Calculated properties

[r2SCAN+rVV10] Cs5PtAs2 (space group P63/mmc): magnetisation = 0.036 T, spin polarisation at Fermi level = -96 %